monoclinic NaLiAu₂Br₄ (P2/m) was studied in vdW-DF2 (remark: doubtful: it includes the strain energy of another functional's geometry), where its energy of mixing from LiAuBr2 and NaAuBr2 in the R-3m structure equals 3.129 meV/atom.